| compound | space group | case | functional | remark | result | experimental value |
|---|---|---|---|---|---|---|
| Ta2VSi2 | P4/mbm | - | DFT (PBEsol) | - | bulk modulus B0 218 GPa | - |
| cubic HfPtRuSc | F-43m | - | MACE-MPA-0 (machine-learned potential) | - | cell volume per atom 17.3 Å³/atom | - |
| orthorhombic CNRb | Pmmn | - | WC+SOC | - | calculated VBM–CBM gap 5.24 eV | - |
| rhombohedral F3Na3O3W | R3 | under uniaxial strain of +2.4% in the [0001] direction, other dimensions fixed | DFT (r2SCAN) | - | wavenumber of the lowest-lying optical phonon at the Brillouin zone centre (negative if imaginary) 128.2 cm^-1; average high-frequency dielectric constant 2.365; zero-frequency electronic refractive index (directional average) 1.538; birefringence Δn (ne − no) -0.080 | - |
| β-NNb2 | - | - | DFT (LDA) | - | cell volume per atom 13.0 Å³/atom | - |
| hexagonal NaSe2Ta | P-6m2 | - | DFT (PBEsol) | without LO-TO splitting | highest phonon wavenumber at q = 0 (without LO–TO splitting) 269 cm^-1 | - |
| rhombohedral I6Na2Pt | R-3 | -1.5% [11-20] uniaxial strain | r2SCAN+D3(BJ) | - | wavenumber of the lowest-lying optical phonon at the Brillouin zone centre (negative if imaginary) 33.33 cm^-1 | - |
| NiAs-type MgTe | P63/mmc | - | DFT (r2SCAN) | - | length of lattice vector a 4.208 Å; length of lattice vector c 6.865 Å; crystal density 4.792 g/cm^3; ⟨dNN⟩ 2.975 Å; smallest first-neighbour distance of magnesium 2.975 Å; maximum distance from Mg to its first-shell neighbors 2.975 Å | MgTe (phase not stated): density 3.86 g/cm³ (hexagonal) |
| Zr2TiSe6 | C2/m | - | rVV10 | - | density of states within about 0.2 eV of the Fermi energy 0.151 states/eV per atom; arithmetic mean of the Voigt and Reuss shear moduli 21.84 GPa; E_Hill 54.42 GPa; Poisson's ratio from the Hill-averaged bulk and shear moduli 0.246 | - |
| monoclinic As2Ga2InN | Cm | - | DFT (r2SCAN) | - | ⟨dNN⟩ (N site, 4-fold coordination) 2.106 Å | - |
| tetragonal CsKNa2Te2 | P4mm | - | DFT (r2SCAN) | - | cell volume per atom 38.2 Å³/atom | - |
| ScNiSn | F-43m | - | DFT (PBEsol) | - | formation energy -0.66 eV per atom | - |
| SiGe | P-6m2 | at 3 GPa | GFN1-xTB (tight binding) | - | cell volume per atom 22.4 Å³/atom | - |
| NaLiBe2P2 | P-3m1 | - | vdW-DF-cx | - | calculated VBM–CBM gap 1.50 eV | - |
| CsLiMnTe2 | I-4m2 | -1.6% biaxial strain in the (001) plane | hybrid DFT (HSE06) | not the ground state; without LO-TO splitting | highest phonon wavenumber at q = 0 (without LO–TO splitting) 316 cm^-1 | - |
| tetragonal CdS3Se2Sn4 | I4mm | constrained to the Pb4CdS3Se2 lattice | DFT (r2SCAN) | - | ⟨dNN⟩ 2.670 Å; ⟨dNN⟩ (Sn site, 6-fold coordination) 3.017 Å | - |